Calculated properties

compound, space group, case, method, remark, result
Cd₂PbS₃, "P3m1, No. 156", -, r2SCAN, -, electron effective mass m* 0.82 m_e
C10H24P2O4, C2/m, at 2 GPa, r²SCAN+D4, -, electron effective mass m* 2.45 m_e
Cu₈NbTi, "P4/m, No. 83", -, MACE-MPA-0 (machine-learned potential), -, lowest zone-centre optic mode frequency (negative when imaginary) 116.0 cm⁻¹
Na4Ta3NbO12, Im-3m, -, r2SCAN, doubtful, electron effective mass m* 0.43 m_e